Task: estimate the optB88-vdW result for CuPt-ordered Ga2AsSb (space group R3m) (remark: doubtful).
Answer: D(E) averaged from about 0.2 eV below to about 0.2 eV above EF 0.030 states/eV per atom

Task: estimate the GGA-PBEsol result for a (100)-oriented surface of Hf2GeSi3 (space group C2) (thickness t = 6.6 Å).
Answer: D(E) averaged from about 0.2 eV below to about 0.2 eV above EF 0.520 states/eV per atom

Task: estimate the r²SCAN result for a (10-10)-oriented surface of TiCrC2 (space group R-3m) (thickness t = 4.3 Å) (remark: doubtful).
Answer: D(E) averaged from about 0.2 eV below to about 0.2 eV above EF 0.644 states/eV per atom

Q: What does GGA-PBEsol give for a (100)-oriented surface of YRh2Ge2 (space group I4/mmm) (thickness t = 8.2 Å)?
A: The D(E) averaged from about 0.2 eV below to about 0.2 eV above EF is 0.546 states/eV per atom.

Q: What does DFT-LDA give for an ultrathin sheet of BeSiCTe (space group R3m) (1L)?
A: The D(E) averaged from about 0.2 eV below to about 0.2 eV above EF is 0.194 states/eV per atom.

Task: estimate the DFT-LDA result for D022-TiGa3 (space group I4/mmm).
Answer: D(E) averaged from about 0.2 eV below to about 0.2 eV above EF 0.367 states/eV per atom and Fermi-surface average of vF 5.419 10⁵ m/s

Q: What does DFT-LDA give for Cu2Al3 (space group P-3m1)?
A: The D(E) averaged from about 0.2 eV below to about 0.2 eV above EF is 0.291 states/eV per atom.

Task: estimate the GGA-PBEsol result for a (010)-oriented surface of FeB-type TiSi (space group Pnma) (thickness t = 5.4 Å).
Answer: D(E) averaged from about 0.2 eV below to about 0.2 eV above EF 0.611 states/eV per atom